Computed values

Calculations on an interstitial silicon atom (Si_i) in GaAlSb2 (space group #115) (an ordered alloy, with the pure elements as reservoirs) with r2SCAN+rVV10 with HSE06 band edges (remark: a lower state may be missing; not checked against measurements) yield a formation energy ΔE_f with the Fermi level at the center of the bandgap of 3.11 eV and an equilibrium charge state for a mid-gap Fermi level of 2 e.